First-principles data

At the ωB97M(2)//PBE0-D3(BJ) level, the gas-phase reaction ZnCl(dmp) → ZnCl + dmp (dmp: 3-dimethylaminopropyl) (remark: not checked against measurements) shows a bond dissociation enthalpy at 298 K of 361.0 kJ/mol.

According to ωB97M(2)//PBE0-D3(BJ), the gas-phase reaction SiCl2(OiPr)2 → SiCl(OiPr)2 + Cl has a bond dissociation enthalpy at 298 K of 487.6 kJ/mol.

According to CCSD(T)//PBE0-D3(BJ), the gas-phase reaction MoPhF5 → MoF5 + Ph (remark: not checked against measurements) has a bond dissociation enthalpy at 298 K of 149.7 kJ/mol.

At the ωB97M-V//PBE0-D3(BJ) level, the gas-phase reaction Ba(dmap)2 → Ba(dmap) + dmap (dmap: 1-dimethylamino-2-propoxo) (remark: not checked against measurements) shows a bond dissociation enthalpy at 298 K of 442.8 kJ/mol, a Gibbs energy of reaction at 298 K and 1 bar of 378 kJ/mol, a Gibbs energy of reaction at 500 K and 1 bar of 331 kJ/mol and a Gibbs energy of reaction at 700 K and 1 bar of 284 kJ/mol.

According to ωB97M-V//PBE0-D3(BJ), the gas-phase reaction SnH2(NMe2)2 → SnH2(NMe2) + NMe2 (remark: not checked against measurements) has a bond dissociation enthalpy at 298 K of 242.6 kJ/mol, a Gibbs energy of reaction at 298 K and 1 bar of 185 kJ/mol, a Gibbs energy of reaction at 500 K and 1 bar of 144 kJ/mol and a Gibbs energy of reaction at 700 K and 1 bar of 104 kJ/mol.

According to ωB97M-V//PBE0-D3(BJ), the gas-phase reaction SbMe2(NHMe) → SbMe2 + NHMe (remark: not checked against measurements) has a bond dissociation enthalpy at 298 K of 244.7 kJ/mol, a Gibbs energy of reaction at 298 K and 1 bar of 194 kJ/mol, a Gibbs energy of reaction at 500 K and 1 bar of 158 kJ/mol and a Gibbs energy of reaction at 700 K and 1 bar of 124 kJ/mol.

According to CCSD(T)//PBE0-D3(BJ), the gas-phase reaction MnCp(CO)2(SMe2) → MnCp(CO)(SMe2) + CO has a bond dissociation enthalpy at 298 K of 195.7 kJ/mol.

At the r2SCAN-D4//PBE0-D3(BJ) level, the gas-phase reaction RhCp(chd) → Rh(chd) + Cp (chd: 1,3-cyclohexadiene) (remark: not checked against measurements; a structure keeps a stray imaginary mode) shows a bond dissociation enthalpy at 298 K of 443.7 kJ/mol.